Crystal  Space group  Functional  Net moment [μB/atom]
Ag2AuNi  R3m  PBEsol  0.07
NiRhCoAl  Pmmm  optB88-vdW  0.43